{"formula": "Pb4SeTe4Zn", "sg": "#139", "xc": "GFN1-xTB (tight binding)", "bulk modulus [GPa]": 82}
{"formula": "HgSe3Sn2", "sg": "#139", "xc": "PET-OMat-S (machine-learned potential)", "bulk modulus [GPa]": 45}
{"formula": "WAs", "sg": "Cmcm", "xc": "r2SCAN meta-GGA", "bulk modulus [GPa]": 210}
{"formula": "LaScZn6", "sg": "#123", "xc": "PET-OMAD-S (machine-learned potential)", "bulk modulus [GPa]": 71}
{"formula": "CrMn8Ti6V", "sg": "#139", "xc": "PET-OMat-S (machine-learned potential)", "bulk modulus [GPa]": 158}
{"formula": "K2LiSb", "sg": "#63", "xc": "optPBE-vdW", "bulk modulus [GPa]": 15}
{"formula": "CsNa2P", "sg": "#166", "xc": "DFT (PBEsol)", "bulk modulus [GPa]": 14}
{"formula": "MgNi2Ga", "sg": "P42/mmc", "xc": "MACE-MPA-0 (machine-learned potential)", "bulk modulus [GPa]": 115}